Simulation summary

| formula | space group | case | method | remark | result |
|---|---|---|---|---|---|
| amorphous In-Zn oxide (In:Zn = 1:2) | - | O atom (bonded to 2 In and 2 Zn; 2.94 Å from the defect) at an O vacancy (charge 0; the missing O was bonded to 2 In and 2 Zn; nearest metals Zn at 1.5 Å, Zn at 1.6 Å, In at 2.3 Å, In at 2.6 Å and Zn at 2.9 Å) | r²SCAN | such values missed their lab check; a learned potential made the glass; the sign means little, as η is near 1 | C_Q(¹⁷O) -3.17 MHz; electric-field-gradient (EFG) asymmetry η 0.90 |
| adsorbed CO on the Si/Ti-terminated (0001) surface of Ti5Si3 | - | surface cell area 1.44 nm² | r²SCAN+rVV10//rev-vdW-DF2 | not checked against measurements; run without spin, with rev-vdW-DF2's change with spin added; the program warned about an electronic state | integral adsorption energy per adsorbate at 0.7 nm⁻² (negative if bound) -2.76 eV |
| V_O near an interface of ZrO2/SiO2/Si(001) | - | 0.4 Å into a-SiO2 from interface 3, where SiO2 meets ZrO2 (second interface), neighbours: 1 Si, 2 Zr | HSE06 | one site in one model | spin-only total magnetic moment of the supercell, charge state 0 0.00 Bohr magnetons; shortest Si–Zr separation across the vacancy, charge state 0 2.95 angstrom |
| rutile GeO2 | No. 136 | palladium incorporated on the germanium sublattice (Pd_Ge), charge 0, atom: O with 2 Ge at 1.86 to 1.89 Å and 1 Pd at 1.96 Å, 2.0 Å from the defect | r²SCAN ΔSCF | such values missed their lab check | change in oxygen 1s binding energy from its perfect-crystal value -0.20 eV; initial-state contribution to the O 1s core-level shift relative to the perfect crystal 0.19 eV; screening contribution to the O 1s binding-energy shift with respect to the pristine crystal -0.39 eV |
| α-Al2O3 | No. 167 | complex of magnesium incorporated on the aluminum sublattice and carbon incorporated on the aluminum sublattice (Mg_Al–C_Al), charge +2, spin 1, about C1 symmetry, nucleus: O with 4 Al at 1.88 to 2.05 Å, 4.47 Å from the atom with the most spin | r²SCAN on HSE06 geometries | - | ¹⁷O nuclear quadrupole coupling e²Qq/h -1.65 MHz; spin density integrated over the atom's Voronoi cell 0.204 electrons |
| a-InGaO (In:Ga = 1:1) | - | O atom (bonded to 2 In and 1 Ga; 2.74 Å from the defect) at an O vacancy with one H 4.3 Å away (charge -1; as H on metal; the missing O was bonded to 1 In and 2 Ga; the metals nearest to the vacant site are Ga at 1.6 Å, Ga at 1.7 Å, In at 1.8 Å, Ga at 2.7 Å and Ga at 4.2 Å) | r²SCAN | such values missed their lab check; a learned potential made the glass; metals trap two of the electrons, and in HSE06 such forms are almost never as stable as charge +1 | C_Q(¹⁷O) 4.37 MHz; electric-field-gradient (EFG) asymmetry η 0.77 |
| Si(100)-(2×1), with one OH and one H on each dimer, and every OH on the same side of the row | - | those unreacted O-H bonds that were held in place (2 per cell) around the step O-H* + O-HfCl3* → (O)2HfCl2* + HCl (earlier: HfCl4 binds at O-H and loses Cl as HCl), 1.2 nm² cell | finite-field PBEsol | not checked against measurements; the product may have lower forms; each bond is taken as a local mode | total IR intensity of their stretching modes after the reaction step (electric field normal to the surface) 29 km/mol |
| zinc-blende InP | F-43m | Pd on In's site, net spin 2 μB at charge +1 and 3 μB at charge 0 | r²SCAN + one-dimensional multiphonon theory with HSE06 coupling | the same atoms are lower as another defect; the spin is unsure; from an extrapolated curve; such values missed their lab check badly, and real capture can be far faster | direct multiphonon-emission cross section for valence-band hole capture at room temperature, q = 0 4.9e-14 cm² |
| antipolar Pbca-ZrO2 with 6.25% of the host cations replaced by lutetium and 1.56% of the oxygen sites left vacant to compensate | - | 0% biaxial strain relative to the polar phase's (001) plane, lowest-energy orientation for this phase, one Zr30Lu2O63 SQS cell | HSE06 on r²SCAN+rVV10 geometries | not checked against measurements | highest occupied level relative to that of the polar Pca2_1 film, aligned at the anions -0.11 eV; CBM position referenced to the CBM of the polar Pca21 film, using anion alignment -0.04 eV |
| the reaction SiHOC(CH3)(CHC(CH3)(O))* → SiOC(CH3)(CHC(CH3)(O))* + H* on Ir(100) | - | - | harmonic transition-state theory on optB88-vdW//rev-vdW-DF2 | the same calculation in rev-vdW-DF2 missed its lab check on barriers; the barrier may be far too high, as the top wasn't joined to the reactant; no saddle, as the path falls straight to the products | lg(k_fwd/s⁻¹) at 200 °C 7.3; lg(k_fwd/s⁻¹) at 300 °C 8.4; lg(k_fwd/s⁻¹) at 400 °C 9.2; log10(k_rev/s⁻¹) at 300 °C, per site at unit coverages 5.1 |
| amorphous InGaZnO4 with an amorphous HfO2 overlayer | - | O atom (bonded to 1 Ga at 1.84 Å and 2 In at 2.11 to 2.26 Å; 1.5 Å from the defect's centre; 5.0 Å into the amorphous InGaZnO4 from the interface) at interstitial H (charge +1; 4.0 Å into the amorphous InGaZnO4 from the interface) in a stack | HSE06 ΔSCF | atoms' shifts narrowly missed their lab check; one small model of the interface | O 1s XPS peak shift toward higher binding energy from the average position inside the amorphous InGaZnO4 before the defect is introduced 0.24 eV |
| formation of [Hf(C6H4O2)2(H2O)3] and H2O from [Hf(C6H4O2)(OH)2(H2O)2] and C6H6O2 in aqueous solution | - | ligand, in any protonation state: catecholate | ωB97M-V/SMD//B3LYP-D4 with no outer waters | not checked against measurements, and ωB97M-V/SMD's mean absolute error on binding constants is 9.3 log units | log_10 K (25 °C) 2.7; Δ_rG° at 25 °C -15.3 kJ mol⁻¹ |
| the third transition state in the aqueous cleavage of the Ge-Ge bond of Ge(OGeH3)2(GeH3)-GeH3 (a cluster model of germanium under its native oxide) by HF2⁻ | - | 3 further explicit waters, etchant at 1 mol/L, direct path with no adduct; at this point: H transfer | B3LYP-D4/C-PCM | - | Ge(central)–Ge(leaving) bond length 4.992 angstrom; absolute value of the imaginary frequency 805 cm-1 |
| one C atom on free-standing monolayer 1H-WSe2 with one Se vacancy in the upper face | - | at the transition state for passing through | r²SCAN+rVV10 | bonds of the sheet break open | guest z-position relative to the sheet's mid-plane, positive upward -1.45 angstrom; net Bader charge of carbon -0.75 e; m_C within the PAW augmentation sphere 0.00 Bohr magnetons; d_min(guest C–sheet Se) 1.89 angstrom; d_min(guest C–sheet W) 1.94 angstrom; maximum displacement of the membrane atoms 0.68 angstrom |
| Ru(EtCp)2 adsorbed on aminated monoclinic HfO2(001), with 3.8 bridging NH2 and 3.8 bridging OH per nm² | - | molecular adsorption, coverage 0.95 nm⁻² | RPBE-D3//r²SCAN+rVV10 | not checked against measurements; the surface is metastable, as it has a lower form | ΔE_ads (negative means binding) -1.01 eV |
| a-InGaO (In:Ga = 3:1) | - | O atom (bonded to 2 In and 1 Ga; to 3 In and 1 Ga without the defect; 3.08 Å from the defect) at an O vacancy with one H 2.3 Å away (charge -1; as H on metal; the missing O was bonded to 4 In; the metals nearest to the vacant site are Ga at 1.6 Å, In at 2.2 Å, In at 2.3 Å, In at 2.6 Å and In at 3.7 Å) | HSE06 on r²SCAN geometries | such values missed their lab check; a learned potential made the glass; it may ionize in a larger cell; metals trap two of the electrons, and in HSE06 such forms are almost never as stable as charge +1 | C_Q(¹⁷O) 3.74 MHz |